When Hg2SnSiAs4 (space group I-4) is calculated with r2SCAN+rVV10, the mean on site force constant (Hg) is 74 N/m, the mean on site force constant (Sn) is 161 N/m, the mean on site force constant (Si) is 190 N/m and the mean on site force constant (As) is 154 N/m. We ran r2SCAN+U on CaSc2VO6 (space group P1) and found that its mean on site force constant (Ca) is 160 N/m, its mean on site force constant (Sc) is 252 N/m, its mean on site force constant (V) is 341 N/m and its mean on site force constant (O) is 188 N/m.